PbGeP₂ (P3m1) | r2SCAN+D3(BJ) | lattice parameter along the a axis 3.801 Å | c lattice constant 8.685 Å | mass density 5.224 g/cc | average nearest-neighbour interatomic distance 2.406 Å | average nearest-neighbor distance around Ge (CN = 4) 2.378 Å